Calculations on an O atom (neighbours Zn at 1.87 Å (which has 5 O), Zn at 1.94 Å (4 O), In at 2.19 Å (5 O), In at 2.32 Å (4 O); 4.29 Å from the defect) at an O vacancy holding one H (charge 0; as H on metal; the missing O was bonded to 2 In and 1 Zn; nearest metals Zn at 2.0 Å, In at 2.1 Å, In at 2.6 Å, Zn at 2.8 Å and Zn at 3.0 Å) in amorphous oxide of In and Zn in the atomic ratio 1:5 with LAK on r2SCAN geometries (remark: not checked against measurements; a learned potential made the glass; it may ionize in a larger cell; this form is never the stable one in HSE06) yield a ¹⁷O isotropic hfcc of -46.9 MHz, a ¹⁷O hyperfine coupling A_xx (smallest-magnitude principal value) of -38.1 MHz, a principal value of A(¹⁷O) with the second-largest magnitude of -38.3 MHz and a principal ¹⁷O hyperfine coupling constant of largest magnitude of -64.2 MHz.

Calculations on Ge (Fd-3m) with S on 1.56% of the Ge sites (6.8×10²⁰ cm⁻³) (periodic array of neutral dopants, at the undoped r2SCAN lattice, no spin-orbit coupling, conduction band edge taken at L) with TASK on r2SCAN geometries (remark: not checked against measurements; its carriers are neither clearly free nor bound) yield a change in energy on doping of the lowest level arising from the conduction band edge splitting of -0.777 eV, a lowest-sublevel spectral weight of the split conduction band minimum (CBM) of 12 %, a dopant-induced shift of the second-lowest CBM sublevel of -0.091 eV, a spectral weight of the second-lowest sublevel of the split CBM of 7 %, a shift of the third-lowest component of the split CBM relative to the undoped CBM of -0.043 eV and a percentage spectral weight of the third-lowest split CBM level of 72 %.